At the r2SCAN+rVV10 level, InCr2Te4 in Fd-3m shows a local magnetic moment on In of 0.05 μB, a local magnetic moment on Cr of 3.43 μB and a local magnetic moment on Te of -0.13 μB.